Computed values

- rutile SnO$_2$ in P4$_2$/mnm, Sn-site vanadium, overall spin moment 0 μB when the defect charge is +1, 1 μB when it is 0: DD-r2SCAN transition level above valence band (+1/0) 1.39 eV, transition level below conduction band (+1/0) 2.60 eV
- aqueous oxidation of the Si-B bond of Si(OH)3-BH3⁻ (a cluster model of boron-doped silicon) by HO2⁻, 3 extra explicit waters, c(etchant) = 1 mol/L, oxidation in one step: PBE0-D3(BJ)/SMD//B3LYP-D4 (remark: this method missed its lab check; continuum solvation is poor at so high a charge) Gibbs energy barrier at 25 °C (largest rise from the reactants or any minimum reached first) 76.8 kJ/mol, log10 of the Eyring rate per bond in s⁻¹ (25 °C, 1 mol/L of etchant) -0.7
- N monomer on Rh(110): DFT (PBEsol) distance to the nearest Rh atom (at the easiest hop's saddle) 1.91 Å, height above the clean surface's outermost atom (at the easiest hop's saddle) 0.59 Å, Bader charge (at the easiest hop's saddle) -0.74 e, magnitude of its Hirshfeld spin moment (at the easiest hop's saddle) 0.00 μB
- amorphous Ga2O3, O atom (bonded to 3 Ga; 2.78 Å from the defect) at an O vacancy holding two H (charge 0; as two H on metals; the missing O was bonded to 3 Ga; nearest metals Ga at 1.8 Å, Ga at 1.9 Å, Ga at 2.0 Å, Ga at 2.8 Å and Ga at 3.2 Å): LAK on r2SCAN geometries (remark: such values missed their lab check; a learned potential made the glass) quadrupole coupling C_Q of ¹⁷O 5.02 MHz